Computed values

Formula  Space group  Case  Method  Remark  Result
Ba3Zr2O7  I4/mmm  -  DFT (r2SCAN)  doubtful  hole mass (harmonic mean over directions) 1.485 m_e
NiCuAl  Cmcm  -  DFT (LDA)  -  density of states within about 0.2 eV of the Fermi level 0.305 states/eV per atom
tetragonal Al3CuRu2 (100)  P4/nmm, no. 129  6.3 Å thick layer  DFT-PBEsol  -  work function 4.9 eV
monoclinic TiHf2S5Se  Cm, no. 8  -  HSE06+D3  -  volume 22 Å³/atom
RaCd2As2  P-3m1  -  PET-MAD-S 1.6 (machine-learned potential)  -  elastic constant C44 7.86 GPa; Poisson's ratio (Hill average) 0.355; longitudinal speed of sound in a polycrystal 3.058 km/s; transverse speed of sound in a polycrystal 1.450 km/s; elastic Debye temperature 157.8 K
trigonal AlMoN2 (11-20)  P3m1, no. 156  7.5 Å thick layer  hybrid DFT (HSE06)  -  work function 3.6 eV
Sr2CoB2O6  C2/m  Lu substituting for Sr, 1 in 6  DFT (r2SCAN)  not the ground state  net spin moment of the cell 8 μB; largest spin moment on one atom 2.482 μB
Ge2VF8  C2/m  -  r2SCAN+D3(BJ)  -  theoretical widest gap near the Fermi level 1.252 eV; theoretical gap between filled and empty levels 1.252 eV
tetragonal AlAg4Sc5 (110)  P4/mmm, no. 123  7.2 Å thick layer  hybrid DFT (HSE06)  doubtful: it includes the strain energy of another functional's geometry  surface energy 1.3 J/m2
rhombohedral HfBa4O6  R-3c, no. 167  Sr replacing Ba (6-fold site), 1 of 16 replaced  DFT (r2SCAN)  -  lattice constant a 10.41 Å; lattice constant c 12.78 Å; mean distance from the doped site to its 6 nearest neighbours 2.521 Å; change in volume per atom -0.718 %
monoclinic Zr2SSeTe2  Pm, no. 6  freestanding sheet, 1-layer  DFT (LDA)  doubtful: it includes the strain energy of another functional's geometry  energy of formation -1.2 eV/atom
Tl2SeI4  I4/mmm  -  DFT-PBEsol  -  elastic constant C13 7.63 GPa; elastic constant C33 21.67 GPa; elastic constant C44 6.13 GPa; Poisson's ratio (Hill average) 0.280; longitudinal speed of sound in a polycrystal 1.985 km/s; transverse speed of sound in a polycrystal 1.097 km/s